Simulation summary

[LC-ωPBE-D3(BJ)/SMD//B3LYP-D4] aqueous cleavage of the Si-O bond of Si(OH)2-O in the ring Si(OH)2O(SiH2O)3 (a cluster model of SiO2) by HF, associative pathway, 3 additional explicit waters, etchant concentration 1 mol/L (remark: this method missed its lab check; the change with temperature is unreliable): log10 of the Eyring rate per bond in s⁻¹ (80 °C, 1 mol/L of etchant) = 2.7
[LDA] Ga-doped tetragonal (P42/nmc) ZrO2 with Ga on 6.25% of cation sites and compensating vacancies on 1.56% of O sites, epitaxial constraint: polar phase (111), biaxial strain -2%, orientation of lowest energy for this phase, 1 SQS, Zr30Ga2O63 (remark: not checked against measurements): calculated band gap (counting any defect levels) = 3.96 eV